SnSi$_{5}$ (Cmc2$_{1}$), neutral interstitial Li, 36 atoms/cell / OFR2 / density of states N(E) averaged over approximately E$_{F}$ ± 0.4 eV 0.174 states/eV per atom
Rb2SrSn2Se4 (C2/m), I substituting for Se (7-fold site), 1 in 12 / r2SCAN+rVV10 / M$_{tot}$ per cell 1 μ_B / largest on-site spin moment 0.270 μ_B
CdMn2Br6, sheet / r2SCAN / ionisation energy 6.7 eV
Pt$_{3}$Cu$_{2}$Al$_{10}$ (C2/m), neutral antisite Pt on the Al sublattice (site 1 of 5), 45-atom host supercell, chemical potentials taken from the elemental phases / r2SCAN / E$_{f}$ 1.1 eV
Zr3TiN4 (I4/mmm), neutral Zr vacancy (site 1 of 2), 32-atom cell / vdW-DF-C09 / density of states N(E) averaged over approximately E$_{F}$ ± 0.4 eV 0.341 states/eV per atom
ordered Sc$_{0.5}$Al$_{0.5}$N (P4/nmm) / HSEsol / theoretical E$_{g}$^dir 1.220 eV
CaNb$_{2}$Ru$_{3}$ (P4/mmm), Mn substitutional on Ru (14-fold site), on 1 of 12 sublattice sites / PBEsol / substitutional energy 0.3 eV
(10$\bar{1}$0) CsSnBi surface (P6$_{3}$mc), slab thickness = 4.0 Å / PBEsol+D3(BJ) / ionisation energy 3.9 eV